Computed values

At the BEEF-vdW level, Co₄Ni₂Al₃In₃ (No. 139) shows a D(E) averaged from about 0.4 eV below to about 0.4 eV above E_F of 0.603 states/eV per atom, a degree of spin polarisation around E_F of 2.48 %, a highest spin magnetic moment among all atomic sites of 0.585 Bohr magnetons and a mixing energy relative to Co₂NiAl₃ and Co₂NiIn₃ in the P4/mmm structure of 91.74 meV atom⁻¹.
At the PBEsol+D3(BJ) level, Mg₂CdZnS₄ (No. 160) shows an electron effective mass m* of 0.19 m_0.